Calculated properties

Ga$_3$VO$_6$ (Ia$\bar{3}$) was studied in r2SCAN+U, where its calculated E$_g$ (direct) equals 1.84 eV.

NiIrP (Pnma) was studied in r²SCAN, where its mass per unit volume equals 12.25 g/cc, its decomposition energy ΔE$_d$ (compound minus competing phases) equals 89 meV per atom, its cohesive energy of the solid equals 5.49 eV per atom and its DOS at E$_F$ equals 0.28 per eV per atom.

Within r²SCAN, the (110) surface plane of Nb$_2$Mo (I4/mmm) (remark: on (110), O next to Nb, H to Mo and Nb) is found to have a kinetic barrier to dissociation of surface-bound H$_2$O with the r2SCAN meta-GGA of 0.21 eV and a transition-state energy E$_{TS}$ for dissociative adsorption of H$_2$O (r²SCAN) of -0.484 eV.

Within r²SCAN, Ca$_3$In$_2$O$_6$ (Pmc2$_1$) is found to have a volume of 13.3 Å3/atom.